Calculated properties

We ran r2SCAN on La3Pb (Pm-3m) and found that its E_f is -0.49 eV atom⁻¹.
When CoNi3Si8 (Imma) is calculated with r2SCAN, the E_f is -0.40 eV atom⁻¹.
When PbTiO2S (P4mm) is calculated with PBEsol, the E_f is -1.89 eV atom⁻¹.
We ran LDA on ScAgI4 (P2/m) and found that its E_f is -1.23 eV atom⁻¹.
We ran LDA on Hg3Sb2 (Pn-3m) and found that its E_f is 0.23 eV atom⁻¹.
When GeSn3O4 (P4mm) is calculated with r2SCAN (remark: doubtful: it includes the strain energy of another functional's geometry), the E_f is -1.27 eV atom⁻¹.
We ran rVV10 on NbSnMo2S8 (P-6m2) and found that its E_f is -0.75 eV atom⁻¹.
When Gd2SeP (R-3m) is calculated with PBEsol, the E_f is -1.87 eV atom⁻¹.